bare α-Al₂O₃ (0001) substrate, C atom (in CH3; bonded to 3 H, and to Al of the surface) of reacted ZnMe2 (split into CH3Zn (on O) and CH3 (on Al)), surface coverage 0.73 nm⁻² / r2SCAN ΔSCF on r2SCAN+rVV10 geometries (remark: not checked against measurements; other products may be lower) / core-level C 1s binding-energy shift (relative to C bonded to 3 H and Zn in gaseous ZnMe2): -2.10 eV / initial-state part of the C 1s shift (relative to C bonded to 3 H and Zn in gaseous ZnMe2): -1.35 eV / final-state (screening) part of the C 1s shift (relative to C bonded to 3 H and Zn in gaseous ZnMe2): -0.75 eV
clean (110) surface of tungsten, C atom (in CH3Al; bonded to 3 H and Al) of reacted AlMe3 (split into CH3Al (on W) and 2 × CH3 (on W)), surface coverage 0.88 nm⁻² / r2SCAN ΔSCF on r2SCAN+rVV10 geometries (remark: not checked against measurements; other products may be lower) / shift in C 1s binding energy from that of C bonded to 3 H and Al in gaseous trimethylaluminum (TMA), after adding the surface's pre-adsorption work function: -1.12 eV / initial-state part of the C 1s shift (relative to C bonded to 3 H and Al in gaseous AlMe3, after adding the adsorbate-free surface's work function): 1.00 eV / final-state (screening) part of the C 1s shift (relative to C bonded to 3 H and Al in gaseous AlMe3, after adding the adsorbate-free surface's work function): -2.12 eV
Ru(0001)-p(2×2)-O (θ = 1/4, hcp sites), C atom (in C2H6N; bonded to 3 H and N; C-N 1.47 Å) of the adsorbed product of the step Hf(NMe2)4 → Hf(NMe2)3* + NMe2*, surface coverage 0.99 nm⁻² / r2SCAN ΔSCF on r2SCAN+rVV10 geometries (remark: not checked against measurements; the product may have lower forms) / C 1s core-level shift relative to C bonded to 3 H and N in gas-phase Hf(NMe2)4 (adsorbate-free surface's work function added): -0.53 eV / C 1s core-electron binding-energy shift excluding final-state relaxation, relative to C coordinated by 3 H and N in gas-phase Hf(NMe₂)₄, once the work function of the surface without adsorbates is added: 1.65 eV / final-state (screening) part of the C 1s shift (relative to C bonded to 3 H and N in gaseous Hf(NMe2)4, after adding the adsorbate-free surface's work function): -2.18 eV
hydrogen-passivated Si(100)-2×1 surface with a single H on every dimer atom, C atom (in CH3Zn; bonded to 3 H and Zn) of reacted ZnMe2 (split into CH3Zn (on Si) and CH3 (on Si)), surface coverage 0.85 nm⁻² / HSE06 ΔSCF on r2SCAN+rVV10 geometries (remark: not checked against measurements; other products may be lower; a charge-transfer final state, so the main line may lie higher) / core-level C 1s binding-energy shift (relative to C bonded to 3 H and Zn in gaseous ZnMe2): -1.01 eV
4H-SiC/SiO₂ heterostructure formed on the polar faces (model no. 4), C atom (bonded to 1 C at 1.53 Å and 3 Si at 1.90 to 1.93 Å; 1.2 Å from the defect's centre; 1.3 Å into the 4H-SiC from the interface at the Si face (0001) of 4H-SiC) at a regular C-C bond with added H (charge 0; spin moment 1 μB; 1.0 Å into the 4H-SiC from the interface at the Si face (0001) of 4H-SiC) in a stack / r2SCAN ΔSCF on HSE06 geometries (remark: atoms' shifts narrowly missed their lab check; one small model of the interface; the mean of any spin-split line; the passivant doesn't stay bonded at the defect; the named bond stays whole, and another breaks) / ΔE_B(C 1s) relative to the same atom in the defect-free system: 0.10 eV
clean, dimerized Si₀.₅Ge₀.₅(100) with p(2x2) dimer buckling, C atom (bonded to O and 2 C, and to Ge of the surface) of intact adsorbed hexafluoroacetylacetone (enol), surface coverage 0.82 nm⁻² / r2SCAN ΔSCF on r2SCAN+rVV10 geometries (remark: not checked against measurements; one random arrangement of the alloy) / XPS chemical shift of C 1s referenced to C bound to O and 2 C in gaseous Hhfac, with bond lengths to heavy atoms of 1.31, 1.36 and 1.52 Å: -3.08 eV / initial-state part of the C 1s shift (relative to C bonded to O and 2 C in gaseous Hhfac, 1.31, 1.36 and 1.52 Å from its heavy neighbours): -0.92 eV / final-state (screening) part of the C 1s shift (relative to C bonded to O and 2 C in gaseous Hhfac, 1.31, 1.36 and 1.52 Å from its heavy neighbours): -2.16 eV
bare (110) face of RuAl, C atom (bonded to H, 2 C and Ru; one of 4 alike) of intact adsorbed (benzene)(1,3-cyclohexadiene)ruthenium, surface coverage 1.00 nm⁻² / r2SCAN ΔSCF on r2SCAN+rVV10 geometries (remark: not checked against measurements; partly dissociated, with a bond stretched by over 18%; at best metastable, as a reacted form is lower) / core-level C 1s binding-energy shift (relative to C bonded to H, 2 C and Ru in gaseous Ru(C6H6)(chd), 1.41, 1.42 and 2.21 Å from its heavy neighbours, after adding the adsorbate-free surface's work function): -1.31 eV / initial-state part of the C 1s shift (relative to C bonded to H, 2 C and Ru in gaseous Ru(C6H6)(chd), 1.41, 1.42 and 2.21 Å from its heavy neighbours, after adding the adsorbate-free surface's work function): 0.88 eV / final-state (screening) part of the C 1s shift (relative to C bonded to H, 2 C and Ru in gaseous Ru(C6H6)(chd), 1.41, 1.42 and 2.21 Å from its heavy neighbours, after adding the adsorbate-free surface's work function): -2.19 eV
SiO₂ (amorphous, 4.1 surface OH per nm²), C atom (in a molecule with no bond to the surface; bonded to 3 H and Si; one of 2 alike) of intact adsorbed SiMe2(NMe2)2, surface coverage 0.69 nm⁻² / HSE06 ΔSCF on r2SCAN+rVV10 geometries (remark: not checked against measurements; one small patch, and a learned potential made the glass; the surface is metastable, as it has a lower form) / C 1s core-level binding energy minus that of C bonded to 3 H and one Si in SiMe2(NMe2)2(g): 0.73 eV
hydroxylated m-HfO₂(1̄11) slab with 2.3 singly coordinated and 2.3 bridge-bonded OH groups per nm² of surface, C atom (bonded to 3 H and C) of intact adsorbed BuPO3H2, surface coverage 0.76 nm⁻² / HSE06 ΔSCF on r2SCAN+rVV10 geometries (remark: not checked against measurements; at best metastable, as a reacted form is lower) / core-level C 1s binding-energy shift (relative to C bonded to 3 H and C in gaseous BuPO3H2): -0.92 eV
bare (110) face of NiAl, C atom (bonded to H and 2 C, and to Ni of the surface) of intact adsorbed hexafluoroacetylacetone (enol), surface coverage 1.08 nm⁻² / RPBE ΔSCF on r2SCAN+rVV10 geometries (remark: not checked against measurements) / core-level C 1s binding-energy shift (relative to C bonded to H and 2 C in gaseous Hhfac, after adding the adsorbate-free surface's work function): -2.40 eV
Mo(110)-(2×1) with 0.5 ML of O in threefold hollow sites, C atom (in C5H7O2; bonded to H and 2 C) of reacted acetylacetone (enol) (split into C5H7O2 (on Mo) and H (on Mo)), surface coverage 0.89 nm⁻² / PBEsol ΔSCF on r2SCAN+rVV10 geometries (remark: not checked against measurements; other products may be lower) / core-level C 1s binding-energy shift (relative to C bonded to H and 2 C in gaseous Hacac, after adding the adsorbate-free surface's work function): -0.81 eV
a-Si₃N₄ with 4.3 NH₂/nm² and 4.3 NH/nm², C atom (bonded to H, N and C; one of 2 alike) of intact adsorbed pyridine, surface coverage 0.86 nm⁻² / HSE06 ΔSCF on r2SCAN+rVV10 geometries (remark: not checked against measurements; one small patch, and a learned potential made the glass; the surface is metastable, as it has a lower form; less sure, as electrons probably drifted into a level that the hole pulls down) / core-level C 1s binding-energy shift (relative to C bonded to H, N and C in gaseous pyridine): -1.09 eV
monoclinic ZrO₂(1̄11) hydroxylated to 4.5 bridged OH groups/nm², C atom (in C6H18HfN3; bonded to 3 H and N; one of 6 alike) of the adsorbed product of the step O-H* + Hf(NMe2)4 → O-Hf(NMe2)3* + HNMe2, surface coverage 0.75 nm⁻² / HSE06 ΔSCF on r2SCAN+rVV10 geometries (remark: not checked against measurements; the product may have lower forms) / C 1s CLS vs. the C site with one N and 3 H as bonded neighbours in gas-phase TDMAHf: -0.90 eV
4H-carborundum, As-H pair (As_Si–Hᵢ), 4H polytype, charge 0, on the Si site with 4 C at 1.88 to 1.89 Å, atom: C with 4 Si at 1.86 to 1.89 Å, 2.2 Å from the defect / PBEsol ΔSCF on r2SCAN geometries (remark: such values missed their lab check) / carbon 1s core-electron binding energy minus its value at the same site in the defect-free lattice: -0.21 eV / C 1s core-level shift with respect to the site-averaged pristine bulk value: -0.18 eV
Ir(111)-(2×2) with 0.25 ML of O in fcc sites, C atom (bonded to 3 H and Pt; 4.3 Å above the adsorbate-free surface's top heavy atom; one of 2 alike) of intact adsorbed Pt(MeCp)Me3, surface coverage 0.98 nm⁻² / PBEsol ΔSCF on r2SCAN+rVV10 geometries (remark: not checked against measurements; a charge-transfer final state, so the main line may lie higher) / C 1s BE shift (adsorbate-free surface WF added, ref. C bonded to 3 H and Pt in MeCpPtMe3 gas): 0.40 eV
hydroxylated wurtzite ZnO(0001), with 5.6 bridging OH per nm², C atom (in C2H6In; bonded to 3 H and In; one of 2 alike) of the adsorbed product of the step O-H* + InMe3 → O-InMe2* + CH4, coverage 0.92 per nm² / HSE06 ΔSCF on r2SCAN+rVV10 geometries (remark: not checked against measurements; the slab has an unscreened polarization field; the product may have lower forms) / ΔBE(C 1s) vs. C bonded to 3 H and In in InMe3(g): -2.22 eV
CoSi₂(111) without adsorbates, its outer trilayer consisting of one Co plane between two Si planes, C atom (bonded to 3 H, and to Si of the surface) of intact adsorbed CH3, surface coverage 0.91 nm⁻² / RPBE ΔSCF on r2SCAN+rVV10 geometries (remark: not checked against measurements) / ΔBE(C 1s) vs. C bonded to 4 H in gas-phase CH₄, after adding the work function Φ of the adsorbate-free surface: -2.51 eV
bare (100) face of TiN, C atom (bonded to H and 2 C; one of 3 alike) of intact adsorbed benzaldehyde, surface coverage 0.86 nm⁻² / r2SCAN ΔSCF on r2SCAN+rVV10 geometries (remark: not checked against measurements) / core-level C 1s binding-energy shift (relative to C bonded to H and 2 C in gaseous benzaldehyde, 1.39 and 1.39 Å from its heavy neighbours, after adding the adsorbate-free surface's work function): -3.33 eV / initial-state part of the C 1s shift (relative to C bonded to H and 2 C in gaseous benzaldehyde, 1.39 and 1.39 Å from its heavy neighbours, after adding the adsorbate-free surface's work function): -0.80 eV / final-state (screening) part of the C 1s shift (relative to C bonded to H and 2 C in gaseous benzaldehyde, 1.39 and 1.39 Å from its heavy neighbours, after adding the adsorbate-free surface's work function): -2.53 eV
clean (111) surface of copper, C atom (bonded to 3 H and N) of intact adsorbed MeNHNH2, surface coverage 1.14 nm⁻² / RPBE ΔSCF on r2SCAN+rVV10 geometries (remark: not checked against measurements; the hole is probably overscreened in this small cell) / core-level C 1s binding-energy shift (relative to C bonded to 3 H and N in gaseous MeNHNH2, after adding the adsorbate-free surface's work function): -0.39 eV
clean (010) face of orthorhombic NiSi (Pnma, shortest axis b), C atom (bonded to O and Mo; one of 4 alike) of intact adsorbed Mo(CO)6, surface coverage 0.89 nm⁻² / PBEsol ΔSCF on r2SCAN+rVV10 geometries (remark: not checked against measurements; the thin slab distorts; the surface is metastable, as it has a lower form; at best metastable, as a reacted form is lower; a bond of the surface opens) / C 1s core-level shift (work function of the adsorbate-free surface added) with respect to C bound to O and Mo in gaseous molybdenum hexacarbonyl: -2.49 eV
clean (111) surface of rhodium, C atom (in CO; bonded to O, and to 3 Rh of the surface) of reacted Co(CO)3(NO) (split into C2CoNO3 (on Rh) and CO (on Rh)), surface coverage 1.01 nm⁻² / PBEsol ΔSCF on r2SCAN+rVV10 geometries (remark: not checked against measurements; other products may be lower) / C 1s CLS with the bare substrate's work function added, vs. gaseous Co(CO)₃(NO) (C site bonded to O and Co): -3.16 eV
bixbyite (Ia-3) In₂O₃ with a hydroxylated (111) face carrying bridging OH at an areal density of 3.4 nm⁻², C atom (in CH3O3S; bonded to 3 H and S) of the adsorbed product of the step OH* + MeSO3H → O3SMe* + H2O, surface coverage 0.56 nm⁻² / HSE06 ΔSCF on r2SCAN+rVV10 geometries (remark: not checked against measurements; the product may have lower forms) / C 1s CLS (ref.: C bonded to 3 H and S in MeSO3H gas): -1.28 eV